Calculated properties

Q: What does rev-vdW-DF2 give for CH₄ on the Al/Sc-terminated (111) surface of Al₃Sc?
A: The carbon–hydrogen bond length in the adsorbate is 1.10 Å.

Task: estimate the rev-vdW-DF2 result for Co(CH₂CHCH₂)(CO) on the Al/Co-terminated (110) surface of CoAl.
Answer: carbon–hydrogen bond length in the adsorbate 1.18 Å, longest C-C bond length in the adsorbate 1.48 Å, cobalt–oxygen bond length in the adsorbate 1.97 Å and carbon–oxygen bond length in the adsorbate 1.26 Å